Calculations on vanadium on the Ni site in Ni₂Al₃ in P3̄m1, No. 164 with r2SCAN (remark: not checked against measurements) yield a solution energy of V relative to bulk V and bulk Ni of 2.69 eV.

With r2SCAN, we obtain for interstitial Pd in divanadium nitride in P3̄1m, No. 162 (remark: not checked against measurements) a dissolution energy of Pd, referenced to bulk Pd of 5.08 eV.

Calculations on Sb on Mo's site in Mo2C in Pbcn (rich limits set by the pure elements or spontaneous vacancies, ignoring other compounds) with r2SCAN (remark: not checked against measurements) yield a solution energy of Sb under Mo-rich conditions, relative to bulk Sb of 4.08 eV and a solution energy of Sb under C-rich conditions, relative to bulk Sb of 3.82 eV.

With optB86b-vdW on r2SCAN geometries, we obtain for Mg on the Ru site in RuTi in Pm3̄m, No. 221 (element-rich limits at μ_i = μ_i(pure element) or where a vacancy formation energy reaches zero, other compounds neglected) (remark: not checked against measurements) a solution energy of Mg under Ru-rich conditions, relative to bulk Mg of 2.20 eV and a solution energy of Mg under Ti-rich conditions, relative to bulk Mg of 0.67 eV.

With PBEsol on rescaled r2SCAN geometries, we obtain for C trapped at a vacancy of Nb in Nb2N in P-31m (C next to 5 Nb and 2 N, including the vacancy's formation, C taken from diamond, removed Nb referred to the pure element) (remark: not checked against measurements; a site further from the vacancy may bind it more) a solution energy E_sol excluding zero-point energy of 2.77 eV.

With r2SCAN, we obtain for Rh on the C site in Ta₂AlC in P6₃/mmc, No. 194 (remark: not checked against measurements; the whole cell distorts, so it may depend on the cell's size) a Rh impurity formation energy, referenced to bulk Rh and diamond of 5.84 eV.

Calculations on Sb on the Ti site in titanium trialuminide in I4/mmm, No. 139 with r2SCAN (remark: not checked against measurements) yield a solution energy of Sb relative to bulk Sb and bulk Ti of 3.86 eV.

With optB86b-vdW on r2SCAN geometries, we obtain for Ga on the C site in vanadium aluminum carbide in P6₃/mmc, No. 194 (remark: not checked against measurements) a Ga impurity formation energy, referenced to bulk Ga and diamond of 5.28 eV.

With optB86b-vdW on r2SCAN geometries, we obtain for interstitial Sb in dimolybdenum nitride in I4₁/amd, No. 141 (remark: not checked against measurements; the host's order may not be its lowest; the perfect host can distort, which makes this less sure) a dissolution energy of Sb, referenced to bulk Sb of 7.07 eV.

With RPBE on r2SCAN geometries, we obtain for Os on N's site in NbN in P-6m2 (remark: not checked against measurements; may not be converged with the cell's size) a solution energy of Os relative to bulk Os and N₂ of 9.87 eV.

Calculations on Zn on the Ti site in titanium silicon carbide in P6₃/mmc, No. 194 (most stable of the symmetry-inequivalent sites) with PBEsol on r2SCAN geometries (remark: not checked against measurements) yield a solution energy of Zn relative to bulk Zn and bulk Ti of 3.81 eV.

With optB86b-vdW on r2SCAN geometries, we obtain for Au on the B site in titanium diboride in P6/mmm, No. 191 (remark: not checked against measurements; may not be converged with the cell's size) a solution energy of Au relative to bulk Au and bulk B of 6.81 eV.